LAK with a full core hole on r2SCAN geometries predicts that an O atom (neighbours Ga at 1.87 Å (which has 3 O), Zn at 2.04 Å (4 O), In at 2.18 Å (5 O), In at 2.29 Å (6 O); 3.25 Å from the defect) at an O vacancy (charge 0; the missing O was bonded to 1 In and 2 Ga; nearest metals Ga at 1.7 Å, In at 2.0 Å, Ga at 2.1 Å, Ga at 3.0 Å and Zn at 3.3 Å) in melt-quenched amorphous InGaZnO4 (quench rate 270 K/ps) (spectral broadening 1 eV, measured ZnO peak used as the energy calibration standard) (remark: not checked against measurements; a learned potential made the glass) has a peak cross-section of the O K-edge absorption (1st of 3 peaks) of 0.64 Mb, a peak cross-section of the O K-edge absorption (2nd of 3 peaks) of 0.85 Mb and a peak cross-section of the O K-edge absorption (3rd of 3 peaks) of 0.86 Mb.